| Compound | System | Theory | Remark | Result |
|---|---|---|---|---|
| 2-atom tin cluster adsorbed on the α-cristobalite SiO2(101) surface bearing 2.4 trimethylsiloxy and 2.4 OH groups per nm² | lowest form found, unreacted with the surface | rev-vdW-DF2 | the same calculation in r2SCAN+rVV10 missed its lab check; an atom lies within the surface; may include a change of the surface itself; includes the cost of raising sunken adatoms to the surface | −E_form per atom of the adsorbed cluster, relative to isolated adatoms (positive = stable) 0.95 eV; energy to remove one atom from the cluster as an isolated adatom 1.91 eV |
| a 3-atom Ru cluster on 4H-SiC(0001), with one H on each top Si atom | lowest form found, including any reaction with the surface | rev-vdW-DF2 | the same calculation in r2SCAN+rVV10 missed its lab check; it reacts with the surface, and a lower structure may well be missing | −E_form per atom of the adsorbed cluster, relative to isolated adatoms (positive = stable) 0.55 eV |
| Ag_2 on hydroxylated monoclinic HfO2(-111), terminal OH density 2.3 nm⁻², bridging OH density 2.3 nm⁻² | lowest form found, unreacted with the surface | HSE06+D3(BJ)//r²SCAN+rVV10 | the same calculation in r2SCAN+rVV10 missed its lab check | −E_form per atom of the adsorbed cluster, relative to isolated adatoms (positive = stable) 0.88 eV; energy to remove one atom from the cluster as an isolated adatom 1.76 eV; cluster binding energy per atom with respect to atoms in vacuum (> 0 if bound) 1.61 eV |
| a 6-atom Mn cluster on bare TaC(100) | lowest form found, unreacted with the surface | RPBE | the same calculation in r2SCAN+rVV10 missed its lab check | −E_form per atom of the adsorbed cluster, relative to isolated adatoms (positive = stable) 0.83 eV; energy to remove one atom from the cluster as an isolated adatom 0.78 eV; cluster binding energy per atom with respect to atoms in vacuum (> 0 if bound) 2.52 eV; energy cost of dividing into two surface-bound clusters with 4 and 2 atoms 0.94 eV; energy cost of dividing into two surface-bound clusters with 3 and 3 atoms 1.55 eV |
| cluster of 5 Re atoms on Cu(111) | lowest form found, unreacted with the surface | RPBE | the same calculation in r2SCAN+rVV10 missed its lab check | −E_form per atom of the adsorbed cluster, relative to isolated adatoms (positive = stable) 2.46 eV; energy to remove one atom from the cluster as an isolated adatom 2.80 eV; formation energy per atom relative to the bulk metal 2.30 eV; cluster binding energy per atom with respect to atoms in vacuum (> 0 if bound) 4.74 eV; energy cost of dividing into two surface-bound clusters with 3 and 2 atoms 3.79 eV |
| 3-atom Ru nucleus on F-covered α-Al2O3(0001) with an areal density of 15.3 bridging F atoms per nm² | lowest form found, unreacted with the surface | r²SCAN+rVV10 | this method missed its lab check; a lower structure may have been missed | −E_form per atom of the adsorbed cluster, relative to isolated adatoms (positive = stable) 2.18 eV; energy to remove one atom from the cluster as an isolated adatom 3.74 eV; formation energy per atom relative to the bulk metal 4.32 eV; cluster binding energy per atom with respect to atoms in vacuum (> 0 if bound) 2.35 eV |
| Ta_5 cluster on monolayer MoTe2 | lowest form found, unreacted with the surface | GGA-PBEsol | the same calculation in r2SCAN+rVV10 missed its lab check; rests on an intact structure that is metastable against reacting with the surface | −E_form per atom of the adsorbed cluster, relative to isolated adatoms (positive = stable) 3.21 eV; energy to remove one atom from the cluster as an isolated adatom 4.58 eV; energy cost of dividing into two surface-bound clusters with 3 and 2 atoms 5.58 eV |
| a 4-atom Mo cluster on bare monoclinic WO3(001) | lowest form found, unreacted with the surface | r²SCAN+rVV10 | this method missed its lab check; an atom lies within the surface; rests on an intact structure that is metastable against reacting with the surface | −E_form per atom of the adsorbed cluster, relative to isolated adatoms (positive = stable) -0.34 eV |
| cobalt cluster (n = 3) on a bare alpha-phase MoO3(010) substrate | lowest form found, unreacted with the surface | rev-vdW-DF2 | the same calculation in r2SCAN+rVV10 missed its lab check; an atom lies within the surface; includes the cost of raising sunken adatoms to the surface | −E_form per atom of the adsorbed cluster, relative to isolated adatoms (positive = stable) -0.48 eV |
| Nb_n cluster (n = 4) adsorbed on a 1T-phase HfS2 monolayer | lowest form found, unreacted with the surface | rev-vdW-DF2 | the same calculation in r2SCAN+rVV10 missed its lab check; rests on an intact structure that is metastable against reacting with the surface | −E_form per atom of the adsorbed cluster, relative to isolated adatoms (positive = stable) 0.32 eV; formation energy per atom relative to the bulk metal 1.81 eV; energy cost of dividing into two surface-bound clusters with 2 and 2 atoms 1.41 eV |
| cluster of 3 Nb atoms on Al(111) | lowest form found, unreacted with the surface | r²SCAN+rVV10 | this method missed its lab check | −E_form per atom of the adsorbed cluster, relative to isolated adatoms (positive = stable) 1.41 eV; energy to remove one atom from the cluster as an isolated adatom 2.13 eV; formation energy per atom relative to the bulk metal 1.70 eV; cluster binding energy per atom with respect to atoms in vacuum (> 0 if bound) 5.06 eV |
| cluster of 6 Pt atoms on the bare RuO2(110) surface | lowest form found, unreacted with the surface | r²SCAN+rVV10 | this method missed its lab check; the slab's magnetism may be an artefact | −E_form per atom of the adsorbed cluster, relative to isolated adatoms (positive = stable) 1.41 eV; energy to remove one atom from the cluster as an isolated adatom 1.55 eV; formation energy per atom relative to the bulk metal 1.23 eV; cluster binding energy per atom with respect to atoms in vacuum (> 0 if bound) 4.88 eV; energy cost of dividing into two surface-bound clusters with 4 and 2 atoms 2.55 eV; energy cost of dividing into two surface-bound clusters with 3 and 3 atoms 2.83 eV |